* Au4SSe (Amm2, No. 38): PW91 (remark: doubtful: the gap is so narrow that the bands may be inverted) electron effective mass m* 0.11 m0
* KLiNb2O6 (R32, No. 155): GGA-PBEsol electron effective mass m* 0.48 m0
* Mg3Zn5O8 (Cm, No. 8): GGA-PBEsol electron effective mass m* 0.22 m0
* GeSi2N4 (Pm), +1.6% uniaxial strain along [001], other dimensions held: GGA-PBEsol electron effective mass m* 0.41 m0
* Mg3Se2Te (P3m1, No. 156): GGA-PBEsol electron effective mass m* 0.19 m0
* MnSbS3 (R-3, No. 148), under biaxial strain of -0.8% in the (0001) plane: r2SCAN+rVV10 electron effective mass m* 0.93 m0
* RuO4 (ruthenium tetraoxide) (C2/c, No. 15): LDA electron effective mass m* 2.90 m0
* Ge5SiN8 (I-4, No. 82): GGA-PBE electron effective mass m* 0.24 m0